DFT results

## Cu<sub>2</sub>Al<sub>3</sub> (P-3m1)
PBEsol on rescaled r²SCAN geometries results
remark: not checked against measurements
ballistic conductance per cross-sectional area of the bulk crystal for [0001] transport at room temperature: 0.572 ×10¹⁵ S/m²

## Al3Zr (I4/mmm), D023 structure
r²SCAN results
remark: not checked against measurements
ballistic conductance per cross-sectional area of the bulk crystal for [010] transport at room temperature: 0.435 ×10¹⁵ S/m²